Relaxed structures from a DFT study of Sc on Al's site next to interstitial N in AlN (P63mc)

They can include metastable forms and reference structures, such as a clean host or a free molecule. Learned potentials proposed many of the starting structures, and made any amorphous part.

A periodic cell (Al149N151Sc, charge +1, net moment 2 μB), relaxed in HSE06:
301
Lattice="15.5237 0 0 -7.7618 13.4439 0 0 0 14.9044" pbc="T T T"
N -0.001 6.934 1.793
N -1.718 9.966 1.837
N 1.717 9.966 1.837
N -0.001 1.775 1.893
N 3.101 1.786 1.887
N 6.207 1.802 1.895
N 9.315 1.802 1.895
N 12.422 1.786 1.887
N -1.572 4.424 1.886
N 1.57 4.425 1.886
N 4.657 4.483 1.896
N 7.761 4.486 1.893
N 10.866 4.483 1.896
N -3.093 7.172 1.902
N 3.092 7.172 1.902
N 6.208 7.169 1.897
N 9.314 7.169 1.897
N -4.694 9.861 1.898
N 4.693 9.861 1.897
N 7.761 9.858 1.893
N -6.215 12.546 1.894
N 6.214 12.546 1.894
N -3.133 12.587 1.887
N -0.001 12.556 1.899
N 3.132 12.587 1.887
Sc -0.001 8.94 2.085
Al 1.553 0.891 2.477
Al 4.65 0.918 2.479
Al 7.761 0.915 2.48
Al 10.873 0.918 2.479
Al 13.969 0.891 2.477
Al -0.001 3.561 2.473
Al 3.119 3.563 2.478
Al 6.212 3.593 2.481
Al 9.311 3.593 2.481
Al 12.403 3.563 2.478
Al -1.57 6.199 2.469
Al 1.568 6.199 2.469
Al 4.657 6.273 2.482
Al 7.761 6.273 2.481
Al 10.865 6.273 2.482
Al -3.152 8.974 2.476
Al 3.151 8.974 2.476
Al 6.225 8.959 2.481
Al 9.298 8.959 2.481
Al 7.761 11.649 2.479
Al -4.665 11.658 2.476
Al -1.59 11.713 2.476
Al 1.588 11.713 2.476
Al 4.664 11.658 2.476
N -0.006 8.354 4.141
N 1.555 0.889 4.38
N 4.65 0.931 4.378
N 7.761 0.93 4.379
N 10.872 0.93 4.378
N 13.968 0.888 4.38
N -0.001 3.561 4.383
N 3.129 3.558 4.376
N 6.211 3.6 4.378
N 9.311 3.6 4.378
N 12.393 3.557 4.376
N -1.6 6.165 4.379
N 1.598 6.166 4.379
N 4.652 6.281 4.382
N 7.761 6.279 4.379
N 10.87 6.281 4.382
N -3.099 8.974 4.386
N 3.098 8.974 4.386
N 6.214 8.959 4.381
N 9.308 8.959 4.381
N 7.761 11.646 4.379
N -4.658 11.654 4.383
N 4.657 11.654 4.383
N -1.597 11.766 4.379
N 1.596 11.766 4.379
N 0 9.562 4.451
Al -0.001 1.768 4.967
Al 3.102 1.787 4.973
Al 6.206 1.814 4.966
Al 9.316 1.814 4.966
Al 12.42 1.787 4.973
Al -1.588 4.395 4.974
Al 1.586 4.395 4.974
Al 4.66 4.484 4.965
Al 7.761 4.49 4.967
Al 10.862 4.484 4.965
Al -3.097 7.16 4.973
Al 3.096 7.16 4.973
Al 6.21 7.168 4.967
Al 9.312 7.168 4.967
Al -4.685 9.861 4.969
Al 4.684 9.861 4.969
Al 7.761 9.857 4.969
Al -1.747 10.059 5.045
Al 1.746 10.06 5.045
Al -6.216 12.544 4.966
Al 6.215 12.544 4.966
Al -3.146 12.614 4.976
Al -0.001 12.599 4.972
Al 3.145 12.614 4.976
Al -0.001 6.774 5.058
N -0.001 1.783 6.864
N 3.101 1.79 6.869
N 6.207 1.799 6.865
N 9.316 1.799 6.865
N 12.422 1.79 6.869
N -1.553 4.47 6.872
N 1.551 4.47 6.871
N 4.654 4.483 6.863
N 7.761 4.485 6.864
N 10.869 4.483 6.863
N -0.001 7.146 6.876
N -3.098 7.172 6.871
N 3.096 7.172 6.871
N 6.208 7.171 6.864
N 9.315 7.171 6.864
N -4.656 9.858 6.865
N -1.566 9.877 6.886
N 1.565 9.877 6.887
N 4.655 9.858 6.865
N 7.761 9.858 6.865
N -6.211 12.544 6.863
N 6.21 12.544 6.863
N -3.11 12.556 6.873
N -0.001 12.555 6.872
N 3.109 12.556 6.873
Al -0.001 8.964 7.449
Al 1.551 0.891 7.455
Al 4.656 0.907 7.46
Al 7.761 0.912 7.453
Al 10.866 0.907 7.46
Al 13.971 0.891 7.455
Al -0.001 3.569 7.458
Al 3.111 3.579 7.459
Al 6.21 3.591 7.452
Al 9.313 3.591 7.452
Al 12.412 3.579 7.459
Al -1.57 6.257 7.482
Al 1.569 6.257 7.482
Al 4.66 6.273 7.45
Al 7.761 6.276 7.451
Al 10.862 6.273 7.45
Al -3.118 8.958 7.474
Al 3.116 8.958 7.474
Al 6.212 8.961 7.453
Al 9.311 8.961 7.453
Al 7.761 11.65 7.453
Al -4.662 11.653 7.456
Al -1.555 11.68 7.484
Al 1.554 11.68 7.484
Al 4.661 11.654 7.456
N 1.552 0.893 9.349
N 7.761 0.902 9.347
N 13.97 0.893 9.349
N -0.001 3.579 9.349
N 6.209 3.588 9.347
N 9.313 3.588 9.347
N 4.657 6.274 9.345
N 7.761 6.276 9.347
N 10.865 6.274 9.345
N -0.001 8.96 9.346
N 6.208 8.962 9.347
N 9.314 8.962 9.347
N 7.761 11.65 9.348
N -4.658 11.651 9.349
N 4.657 11.651 9.349
N 4.658 0.899 9.352
N 10.864 0.899 9.352
N 3.107 3.584 9.35
N 12.416 3.584 9.35
N -1.551 6.272 9.367
N 1.55 6.272 9.367
N -3.102 8.964 9.364
N 3.101 8.964 9.364
N -1.552 11.652 9.37
N 1.551 11.652 9.37
Al -0.001 1.786 9.937
Al 3.103 1.791 9.936
Al 6.209 1.798 9.937
Al 9.313 1.798 9.937
Al 12.42 1.791 9.936
Al -1.553 4.469 9.938
Al 1.552 4.469 9.938
Al 4.659 4.482 9.936
Al 7.761 4.484 9.935
Al 10.864 4.482 9.936
Al -3.113 7.167 9.94
Al 3.112 7.167 9.94
Al 6.21 7.17 9.935
Al 9.312 7.17 9.935
Al -4.663 9.862 9.938
Al 4.662 9.862 9.938
Al 7.761 9.859 9.935
Al -6.212 12.546 9.937
Al 6.211 12.546 9.937
Al -3.113 12.553 9.94
Al -0.001 12.561 9.944
Al 3.111 12.553 9.94
Al -0.001 7.173 9.956
Al -1.549 9.857 9.954
Al 1.548 9.858 9.954
N -0.001 1.787 11.831
N 3.103 1.79 11.829
N 6.209 1.796 11.831
N 9.313 1.796 11.831
N 12.42 1.79 11.829
N -1.553 4.471 11.827
N 1.552 4.471 11.827
N 4.657 4.482 11.831
N 7.761 4.483 11.831
N 10.865 4.482 11.831
N -3.113 7.167 11.827
N 3.111 7.167 11.827
N 6.209 7.17 11.831
N 9.313 7.17 11.831
N -4.662 9.861 11.83
N 4.661 9.861 11.83
N 7.761 9.858 11.83
N -6.211 12.546 11.832
N 6.21 12.546 11.832
N -3.111 12.551 11.83
N -0.001 12.558 11.831
N 3.11 12.55 11.83
N -0.001 7.177 11.865
N -1.544 9.855 11.865
N 1.543 9.855 11.865
Al 1.552 0.893 12.417
Al 4.656 0.901 12.415
Al 7.761 0.907 12.421
Al 10.866 0.901 12.415
Al 13.971 0.893 12.417
Al -0.001 3.577 12.416
Al 3.108 3.58 12.415
Al 6.21 3.588 12.418
Al 9.312 3.588 12.418
Al 12.414 3.58 12.415
Al -1.57 6.259 12.401
Al 1.568 6.259 12.401
Al 4.662 6.271 12.421
Al 7.761 6.274 12.418
Al 10.86 6.271 12.421
Al -3.12 8.956 12.408
Al 3.119 8.956 12.408
Al 6.213 8.961 12.417
Al 9.31 8.961 12.417
Al 7.761 11.65 12.418
Al -4.661 11.652 12.419
Al -1.555 11.669 12.408
Al 1.554 11.669 12.408
Al 4.66 11.652 12.419
Al -0.001 8.962 12.474
N 1.552 0.893 14.313
N 4.657 0.905 14.308
N 7.761 0.906 14.318
N 10.865 0.905 14.308
N 13.97 0.893 14.313
N -0.001 3.578 14.312
N 3.113 3.577 14.308
N 6.21 3.589 14.314
N 9.312 3.589 14.314
N 12.409 3.577 14.308
N -1.582 6.246 14.286
N 1.581 6.246 14.286
N 4.661 6.272 14.319
N 7.761 6.274 14.315
N 10.862 6.272 14.319
N -3.132 8.952 14.298
N 3.131 8.952 14.298
N 6.215 8.959 14.313
N 9.307 8.959 14.313
N 7.761 11.649 14.315
N -4.658 11.65 14.317
N -1.558 11.683 14.296
N 1.557 11.683 14.296
N 4.657 11.65 14.317
N -0.001 8.958 14.456
Al -0.001 7.059 14.835
Al -0.001 1.784 14.9
Al 3.104 1.79 14.896
Al 6.207 1.8 14.9
Al 9.315 1.8 14.9
Al 12.419 1.79 14.896
Al -1.563 4.456 14.896
Al 1.561 4.456 14.896
Al 4.658 4.479 14.9
Al 7.761 4.484 14.9
Al 10.864 4.479 14.9
Al -3.11 7.164 14.897
Al 3.109 7.164 14.897
Al 6.212 7.169 14.902
Al 9.311 7.169 14.902
Al -4.676 9.859 14.902
Al -1.634 9.91 14.857
Al 1.633 9.91 14.856
Al 4.675 9.859 14.902
Al 7.761 9.858 14.9
Al -6.213 12.547 14.901
Al 6.212 12.547 14.901
Al -3.117 12.567 14.898
Al -0.001 12.562 14.898
Al 3.116 12.567 14.898

A periodic cell (Al149N151Sc, net moment 1 μB), relaxed in HSE06:
301
Lattice="15.5237 0 0 -7.7618 13.4439 0 0 0 14.9044" pbc="T T T"
Al -0.001 1.79 0
Al 6.208 1.795 -0.001
Al 9.314 1.795 -0.001
Al -1.559 4.471 -0.001
Al 4.658 4.48 -0.001
Al 7.762 4.482 -0.001
Al 10.865 4.48 0
Al 6.211 7.17 -0.001
Al 9.312 7.17 0
Al -4.67 9.859 -0.001
Al -6.212 12.549 0
Al 6.209 12.548 -0.001
N -0.003 6.957 1.806
N -1.738 9.963 1.806
N 1.743 9.969 1.814
N -0.001 1.784 1.896
N 3.1 1.791 1.89
N 6.21 1.797 1.898
N 9.314 1.798 1.898
N 12.42 1.792 1.894
N -1.57 4.44 1.896
N 1.571 4.438 1.889
N 4.661 4.48 1.898
N 7.763 4.483 1.896
N 10.865 4.483 1.9
N -3.099 7.174 1.904
N 3.101 7.169 1.902
N 6.213 7.168 1.898
N 9.314 7.169 1.9
N -4.702 9.865 1.896
N 4.702 9.862 1.893
N 7.762 9.861 1.894
N -0.003 12.546 1.902
N -6.218 12.551 1.896
N -3.133 12.586 1.889
N 3.13 12.586 1.893
N 6.214 12.551 1.895
Sc 0.027 8.978 2.266
Al 1.552 0.896 2.48
Al 4.649 0.914 2.483
Al 7.761 0.9 2.484
Al 10.873 0.913 2.485
Al 13.97 0.896 2.48
Al 0.004 3.575 2.477
Al 3.116 3.57 2.483
Al 6.214 3.588 2.484
Al 9.313 3.589 2.484
Al 12.409 3.572 2.483
Al -1.556 6.225 2.472
Al 1.56 6.224 2.489
Al 4.66 6.272 2.484
Al 7.764 6.271 2.484
Al 10.869 6.276 2.485
Al -3.149 8.984 2.472
Al 3.156 8.971 2.483
Al 6.227 8.96 2.485
Al 9.298 8.961 2.483
Al -4.665 11.66 2.477
Al -1.592 11.683 2.489
Al 1.585 11.692 2.482
Al 4.664 11.656 2.477
Al 7.76 11.651 2.48
N 0.488 8.472 4.231
N -0.181 9.631 4.231
N 1.55 0.895 4.383
N 4.644 0.936 4.381
N 7.766 0.911 4.383
N 10.874 0.917 4.384
N 13.968 0.895 4.381
N 0.001 3.569 4.385
N 3.132 3.555 4.381
N 6.219 3.591 4.382
N 9.318 3.593 4.382
N 12.412 3.581 4.383
N 1.628 6.142 4.39
N -1.545 6.25 4.388
N 4.672 6.271 4.383
N 7.771 6.274 4.382
N 10.88 6.282 4.386
N -3.122 8.982 4.388
N 3.172 8.971 4.386
N 6.231 8.959 4.384
N 9.307 8.96 4.383
N 7.759 11.65 4.381
N -4.671 11.661 4.385
N 1.593 11.707 4.386
N 4.667 11.658 4.382
N -1.629 11.783 4.39
Al -0.005 1.781 4.969
Al 3.1 1.79 4.976
Al 6.21 1.801 4.966
Al 9.317 1.802 4.967
Al 12.422 1.796 4.972
Al 1.587 4.401 4.981
Al -1.562 4.45 4.97
Al 4.665 4.478 4.966
Al 7.766 4.484 4.968
Al 10.868 4.487 4.968
Al 0.073 6.908 5.049
Al -3.089 7.18 4.973
Al 3.112 7.159 4.962
Al 6.218 7.168 4.967
Al 9.319 7.17 4.968
Al -4.689 9.867 4.97
Al 1.669 9.927 4.982
Al 4.699 9.868 4.974
Al 7.766 9.861 4.972
Al -1.743 10.054 5.049
Al -6.222 12.55 4.969
Al -3.157 12.619 4.981
Al -0.006 12.56 4.962
Al 3.133 12.58 4.974
Al 6.214 12.551 4.967
N -0.003 1.787 6.867
N 3.1 1.79 6.873
N 6.207 1.794 6.866
N 9.315 1.795 6.865
N 12.42 1.792 6.869
N -1.554 4.475 6.87
N 1.555 4.463 6.88
N 4.657 4.479 6.866
N 7.763 4.483 6.866
N 10.868 4.482 6.866
N -0.001 7.139 6.9
N -3.101 7.173 6.874
N 3.102 7.167 6.868
N 6.212 7.17 6.865
N 9.315 7.171 6.866
N -4.664 9.862 6.87
N -1.58 9.874 6.9
N 1.548 9.857 6.853
N 4.661 9.861 6.872
N 7.761 9.861 6.869
N -6.216 12.548 6.867
N -0.005 12.547 6.868
N 6.209 12.548 6.866
N -3.12 12.559 6.88
N 3.108 12.551 6.872
Al 7.762 0.901 7.448
Al 4.661 6.272 7.448
Al -0.008 8.958 7.441
Al 1.548 0.894 7.457
Al 4.654 0.906 7.462
Al 10.866 0.9 7.455
Al 13.97 0.894 7.455
Al -0.002 3.575 7.459
Al 3.111 3.578 7.462
Al 6.212 3.587 7.452
Al 9.314 3.587 7.452
Al 12.415 3.581 7.455
Al -1.565 6.26 7.476
Al 1.569 6.255 7.477
Al 7.763 6.274 7.452
Al 10.864 6.273 7.451
Al -3.123 8.959 7.476
Al 3.108 8.958 7.451
Al 6.212 8.961 7.455
Al 9.308 8.962 7.455
Al -4.667 11.655 7.459
Al -1.561 11.676 7.477
Al 1.55 11.657 7.451
Al 4.66 11.653 7.455
Al 7.758 11.652 7.455
N 7.761 0.899 9.344
N 10.864 0.898 9.349
N 6.211 3.586 9.349
N 9.314 3.586 9.349
N 12.416 3.584 9.35
N 4.659 6.273 9.344
N 7.762 6.274 9.349
N 10.863 6.272 9.346
N -0.004 8.961 9.341
N 3.1 8.964 9.349
N 6.209 8.961 9.349
N 9.311 8.961 9.35
N 1.55 11.647 9.349
N 4.658 11.652 9.349
N 1.55 0.895 9.353
N 4.657 0.9 9.355
N 13.969 0.895 9.351
N -0.003 3.58 9.352
N 3.108 3.583 9.355
N -1.556 6.27 9.365
N 1.553 6.269 9.365
N -3.11 8.962 9.365
N -4.663 11.652 9.352
N -1.556 11.655 9.365
N 7.759 11.651 9.351
Al -0.003 1.789 9.94
Al 3.103 1.792 9.94
Al 6.211 1.795 9.937
Al 9.313 1.794 9.935
Al 12.417 1.791 9.937
Al -1.555 4.473 9.94
Al 1.552 4.472 9.939
Al 4.66 4.482 9.937
Al 7.762 4.482 9.936
Al 10.864 4.481 9.937
Al -3.113 7.166 9.939
Al -0.001 7.172 9.944
Al 3.111 7.168 9.933
Al 6.21 7.168 9.935
Al 9.312 7.169 9.937
Al -4.666 9.862 9.94
Al -1.552 9.858 9.944
Al 1.546 9.856 9.941
Al 4.658 9.86 9.931
Al 7.759 9.859 9.937
Al -6.214 12.548 9.94
Al 3.106 12.548 9.931
Al 6.208 12.547 9.939
Al -3.113 12.552 9.939
Al 0.001 12.554 9.933
N -0.002 1.79 11.835
N 3.102 1.791 11.833
N 6.21 1.794 11.833
N 9.313 1.794 11.831
N 12.418 1.792 11.831
N -1.554 4.473 11.83
N 1.551 4.473 11.829
N 4.658 4.481 11.833
N 7.762 4.482 11.833
N 10.865 4.481 11.833
N -3.113 7.166 11.826
N -0.001 7.175 11.848
N 3.111 7.167 11.822
N 6.21 7.169 11.831
N 9.313 7.169 11.833
N -4.665 9.862 11.83
N -1.549 9.856 11.848
N 1.547 9.856 11.846
N 4.66 9.861 11.824
N 7.76 9.859 11.831
N -6.213 12.548 11.835
N 6.209 12.548 11.834
N -3.113 12.551 11.829
N 0 12.556 11.822
N 3.108 12.55 11.824
Al 1.551 0.896 12.421
Al 4.656 0.899 12.418
Al 7.761 0.9 12.422
Al 10.866 0.898 12.416
Al 13.969 0.895 12.421
Al -0.001 3.582 12.421
Al 3.106 3.583 12.418
Al 6.21 3.586 12.421
Al 9.313 3.585 12.421
Al 12.416 3.582 12.42
Al -1.564 6.266 12.405
Al 1.563 6.266 12.404
Al 4.66 6.272 12.422
Al 7.761 6.273 12.421
Al 10.862 6.272 12.423
Al -3.118 8.957 12.405
Al 3.116 8.957 12.405
Al 6.21 8.962 12.416
Al 9.31 8.962 12.42
Al -4.661 11.653 12.421
Al -1.554 11.665 12.404
Al 1.552 11.664 12.405
Al 4.656 11.651 12.417
Al 7.76 11.651 12.421
Al -0.001 8.963 12.457
N 1.551 0.896 14.316
N 4.656 0.904 14.311
N 7.762 0.901 14.319
N 10.867 0.903 14.311
N 13.97 0.896 14.316
N -0.001 3.583 14.317
N 3.111 3.581 14.311
N 6.211 3.586 14.317
N 9.313 3.586 14.317
N 12.413 3.581 14.314
N -1.576 6.256 14.289
N 1.574 6.256 14.288
N 4.661 6.272 14.319
N 7.762 6.273 14.317
N 10.862 6.272 14.32
N -3.133 8.952 14.289
N 3.13 8.952 14.29
N 6.215 8.96 14.311
N 9.307 8.96 14.314
N -4.66 11.652 14.317
N -1.557 11.679 14.288
N 1.555 11.68 14.29
N 4.656 11.651 14.314
N 7.76 11.651 14.316
N 0.002 8.964 14.4
Al 3.104 1.792 14.901
Al 12.418 1.792 14.902
Al 1.559 4.471 14.903
Al -0.001 7.099 14.861
Al -3.107 7.169 14.9
Al 3.106 7.167 14.901
Al -1.615 9.894 14.861
Al 1.616 9.896 14.859
Al 4.67 9.858 14.902
Al 7.761 9.859 14.902
Al -3.111 12.559 14.903
Al -0.003 12.551 14.901
Al 3.11 12.56 14.902

A periodic cell (Al149N151Sc, charge -1), relaxed in HSE06:
301
Lattice="15.5237 0 0 -7.7618 13.4439 0 0 0 14.9044" pbc="T T T"
Al 0 1.792 0.002
Al 3.106 1.793 -0.001
Al 6.21 1.791 0.003
Al 9.314 1.79 0.003
Al 12.417 1.791 0
Al -1.557 4.474 0
Al 1.557 4.477 0.002
Al 4.656 4.482 0.003
Al 7.76 4.48 0.003
Al 10.864 4.479 0.003
Al 3.101 7.172 0.004
Al 6.207 7.171 0.003
Al 9.311 7.169 0.003
Al -4.666 9.858 0
Al 4.663 9.858 0
Al 7.76 9.858 0
Al -6.209 12.548 0.002
Al 0 12.543 0.004
Al 6.209 12.547 0
Al -3.105 12.553 0.002
Al 3.108 12.553 0
N -0.009 6.959 1.811
N -1.739 9.957 1.811
N 1.728 9.96 1.827
N 0.001 1.786 1.897
N 3.103 1.791 1.891
N 6.211 1.796 1.901
N 9.315 1.794 1.901
N 12.422 1.791 1.894
N -1.572 4.437 1.895
N 1.571 4.441 1.89
N 4.661 4.481 1.901
N 7.762 4.481 1.899
N 10.862 4.479 1.901
N -3.106 7.169 1.902
N 3.1 7.172 1.905
N 6.211 7.169 1.901
N 9.31 7.167 1.901
N -4.705 9.864 1.895
N 4.703 9.867 1.888
N 7.762 9.862 1.894
N -0.001 12.542 1.905
N -6.214 12.552 1.897
N -3.131 12.584 1.89
N 3.135 12.583 1.888
N 6.219 12.553 1.894
Sc 0.015 8.971 2.405
Al 1.555 0.897 2.483
Al 4.651 0.909 2.486
Al 7.762 0.891 2.493
Al 10.875 0.907 2.49
Al 13.973 0.897 2.482
Al 0.005 3.578 2.48
Al 3.113 3.573 2.486
Al 6.211 3.586 2.489
Al 9.311 3.584 2.488
Al 12.409 3.571 2.486
Al -1.558 6.225 2.476
Al 1.553 6.234 2.502
Al 4.653 6.276 2.493
Al 7.759 6.271 2.488
Al 10.866 6.273 2.487
Al -3.15 8.982 2.476
Al 3.151 8.978 2.504
Al 6.223 8.964 2.49
Al 9.297 8.961 2.486
Al -4.66 11.659 2.48
Al -1.586 11.671 2.502
Al 1.589 11.683 2.504
Al 4.666 11.656 2.482
Al 7.763 11.652 2.482
N 0.581 8.452 4.298
N -0.152 9.72 4.298
N 1.552 0.896 4.386
N 4.642 0.936 4.384
N 7.767 0.901 4.388
N 10.887 0.929 4.387
N 13.976 0.901 4.384
N -0.001 3.567 4.388
N 3.132 3.551 4.384
N 6.215 3.588 4.386
N 9.314 3.588 4.385
N 12.411 3.58 4.385
N 1.629 6.125 4.392
N -1.566 6.235 4.386
N 4.664 6.276 4.388
N 7.765 6.272 4.385
N 10.869 6.275 4.387
N -3.145 8.97 4.386
N 3.229 8.996 4.388
N 6.248 8.964 4.387
N 9.306 8.958 4.385
N -4.673 11.66 4.388
N 1.644 11.742 4.388
N 4.694 11.672 4.384
N 7.768 11.653 4.384
N -1.643 11.792 4.392
Al 1.609 9.891 4.932
Al 0 1.784 4.972
Al 3.103 1.791 4.979
Al 6.214 1.792 4.967
Al 9.318 1.791 4.967
Al 12.428 1.799 4.975
Al 1.586 4.401 4.985
Al -1.563 4.451 4.972
Al 4.659 4.484 4.967
Al 7.763 4.482 4.969
Al 10.865 4.482 4.969
Al 0.058 6.932 5.022
Al -3.096 7.175 4.971
Al 3.086 7.195 4.95
Al 6.21 7.174 4.967
Al 9.314 7.168 4.969
Al -4.689 9.865 4.972
Al 4.715 9.882 4.978
Al 7.772 9.863 4.975
Al -1.729 10.027 5.022
Al 0.012 12.519 4.95
Al -6.217 12.551 4.972
Al -3.157 12.617 4.985
Al 3.154 12.586 4.978
Al 6.227 12.557 4.971
N 0 1.788 6.871
N 3.101 1.79 6.878
N 6.208 1.793 6.869
N 9.317 1.793 6.868
N 12.424 1.793 6.874
N -1.556 4.47 6.873
N 1.555 4.458 6.885
N 4.657 4.479 6.869
N 7.762 4.481 6.869
N 10.865 4.479 6.868
N -0.011 7.128 6.898
N -3.108 7.168 6.874
N 3.099 7.171 6.864
N 6.211 7.172 6.868
N 9.312 7.17 6.868
N -4.669 9.861 6.873
N -1.594 9.87 6.898
N 1.561 9.864 6.855
N 4.676 9.869 6.88
N 7.766 9.863 6.874
N -0.002 12.542 6.864
N -6.213 12.55 6.871
N -3.123 12.561 6.885
N 3.123 12.559 6.88
N 6.219 12.553 6.871
Al 7.763 0.891 7.441
Al 4.653 6.277 7.441
Al -0.001 8.962 7.404
Al 3.106 8.969 7.434
Al 1.558 11.649 7.434
Al 1.551 0.895 7.46
Al 4.656 0.904 7.464
Al 10.869 0.9 7.457
Al 13.973 0.896 7.459
Al -0.002 3.577 7.46
Al 3.111 3.58 7.464
Al 6.21 3.585 7.451
Al 9.312 3.583 7.452
Al 12.415 3.581 7.458
Al -1.566 6.26 7.471
Al 1.562 6.261 7.463
Al 7.759 6.273 7.452
Al 10.862 6.271 7.451
Al -3.123 8.957 7.471
Al 6.214 8.963 7.457
Al 9.309 8.96 7.458
Al -4.665 11.654 7.46
Al -1.558 11.666 7.463
Al 4.667 11.657 7.459
Al 7.763 11.653 7.459
N 7.762 0.898 9.342
N 4.659 6.272 9.342
N 10.86 6.27 9.348
N -0.004 8.96 9.324
N 3.106 8.964 9.342
N 1.554 11.651 9.342
N 1.552 0.896 9.357
N 4.657 0.9 9.358
N 10.866 0.9 9.353
N 13.972 0.896 9.356
N -0.003 3.581 9.355
N 3.108 3.583 9.358
N 6.21 3.585 9.35
N 9.312 3.585 9.35
N 12.415 3.583 9.353
N -1.561 6.267 9.364
N 1.554 6.269 9.358
N 7.761 6.272 9.35
N -3.114 8.958 9.364
N 6.213 8.96 9.353
N 9.311 8.96 9.353
N -4.662 11.651 9.355
N -1.556 11.655 9.358
N 4.662 11.654 9.354
N 7.762 11.651 9.356
Al -0.001 1.791 9.943
Al 3.105 1.792 9.942
Al 6.213 1.793 9.936
Al 9.311 1.792 9.935
Al 12.418 1.791 9.939
Al -1.555 4.475 9.94
Al 1.552 4.477 9.936
Al 4.659 4.483 9.936
Al 7.761 4.48 9.937
Al 10.863 4.479 9.938
Al -3.114 7.165 9.938
Al -0.002 7.175 9.928
Al 3.108 7.172 9.925
Al 6.208 7.168 9.935
Al 9.311 7.167 9.938
Al -4.664 9.859 9.94
Al -1.549 9.855 9.928
Al 1.547 9.855 9.921
Al 4.657 9.859 9.928
Al 7.76 9.858 9.939
Al -6.211 12.548 9.943
Al -3.109 12.55 9.936
Al 0.003 12.55 9.925
Al 3.105 12.547 9.928
Al 6.21 12.548 9.942
N 0 1.791 11.837
N 3.104 1.792 11.836
N 6.211 1.793 11.833
N 9.312 1.793 11.832
N 12.419 1.791 11.834
N -1.554 4.473 11.831
N 1.552 4.475 11.828
N 4.659 4.482 11.833
N 7.761 4.481 11.835
N 10.863 4.479 11.835
N -3.115 7.164 11.826
N -0.002 7.173 11.834
N 3.11 7.168 11.818
N 6.209 7.168 11.832
N 9.311 7.168 11.835
N -4.665 9.861 11.831
N -1.55 9.855 11.834
N 1.547 9.856 11.829
N 4.66 9.86 11.823
N 7.761 9.859 11.834
N -6.211 12.548 11.837
N -3.111 12.55 11.828
N 3.108 12.549 11.823
N 6.211 12.548 11.836
N 0.001 12.553 11.818
Al 1.552 0.896 12.424
Al 4.658 0.897 12.42
Al 7.762 0.894 12.422
Al 10.865 0.895 12.417
Al 13.97 0.896 12.423
Al 0 3.584 12.422
Al 3.106 3.585 12.42
Al 6.209 3.584 12.423
Al 9.312 3.583 12.423
Al 12.416 3.583 12.422
Al -1.561 6.268 12.405
Al 1.559 6.271 12.403
Al 4.656 6.274 12.422
Al 7.759 6.273 12.423
Al 10.862 6.271 12.425
Al -3.113 8.958 12.405
Al 0 8.962 12.443
Al 3.11 8.959 12.404
Al 6.208 8.961 12.417
Al 9.311 8.961 12.422
Al -4.658 11.651 12.422
Al -1.551 11.659 12.403
Al 1.552 11.657 12.404
Al 4.656 11.65 12.416
Al 7.761 11.651 12.423
N 1.552 0.896 14.318
N 4.657 0.902 14.312
N 7.762 0.897 14.319
N 10.866 0.901 14.311
N 13.971 0.897 14.318
N -0.001 3.584 14.316
N 3.11 3.582 14.312
N 6.21 3.585 14.319
N 9.312 3.584 14.319
N 12.413 3.581 14.315
N -1.574 6.258 14.289
N 1.57 6.261 14.287
N 4.658 6.273 14.319
N 7.759 6.272 14.319
N 10.86 6.27 14.321
N -3.129 8.951 14.289
N 3.124 8.954 14.289
N 6.214 8.96 14.311
N 9.307 8.959 14.315
N -4.658 11.651 14.316
N -1.554 11.673 14.287
N 1.555 11.672 14.289
N 4.658 11.652 14.311
N 7.762 11.651 14.318
N 0 8.962 14.368
Al -0.002 7.116 14.875
Al -3.106 7.169 14.901
Al -1.6 9.884 14.875
Al 1.598 9.885 14.88
